Computed values

r2SCAN-D4/SMD//B3LYP-D4 predicts that the aqueous cleavage of the Ge-O bond of Ge(GeH3)3-OH (a cluster model of germanium) by F⁻ (3 additional explicit water molecules, 1 M etchant, associative pathway, not the lowest path found) (remark: this method missed its lab check; rough, as a constrained structure stands in for a saddle) has a Gibbs energy barrier at 25 °C (largest rise from the reactants or any minimum reached first) of 79.6 kJ/mol. ωB97M-V/SMD//B3LYP-D4 gives Si–Ge bond cleavage in SiH2(GeH3)-GeH3 (a cluster model of SiGe) by OH⁻ in aqueous solution (with 1 more explicit water and 1 M etchant, adduct-forming associative path) (remark: this method missed its lab check; with so few waters the barrier may be far off; ωB97M-V's barriers for Ge and SiGe are far above those from measured etch rates) a Gibbs energy barrier at 25 °C (largest rise from the reactants or any minimum reached first) of 38.7 kJ/mol, a log10 of the Eyring rate per bond in s⁻¹ (25 °C, 1 mol/L of etchant) of 6.0 and a log10 of the second-order Eyring rate constant per bond in L mol⁻¹ s⁻¹ (25 °C, dilute limit) of 6.0. r2SCAN-D4/SMD//B3LYP-D4 predicts that the aqueous cleavage of the Sn-O bond of Sn(OH)2F-OSn(OH)3 (a cluster model of SnO2) by HF2⁻ (3 further explicit waters, etchant at 1 mol/L, a path on which the metal first binds the new group) (remark: this method missed its lab check; the metal has fewer neighbors than in many solids, so may react far more easily than its film; the metal may hold too few waters; ωB97M-V's barriers on metals are below measured ones; forms with a further bridge, which can be much lower, were left out) has a Gibbs energy barrier at 25 °C (largest rise from the reactants or any minimum reached first) of 79.9 kJ/mol and a log10 of the Eyring rate per bond in s⁻¹ (25 °C, 1 mol/L of etchant) of -1.2. PBE0-D3(BJ)/SMD//B3LYP-D4 gives the aqueous oxidation of the Si-P bond of SiH2(OH)-PH2 (a cluster model of phosphorus-doped silicon) by H2O2 (3 further explicit waters, etchant at 1 mol/L, a second alternative to the lowest path found, multistep oxidation) (remark: this method missed its lab check) a Gibbs energy barrier at 25 °C (largest rise from the reactants or any minimum reached first) of 99.9 kJ/mol.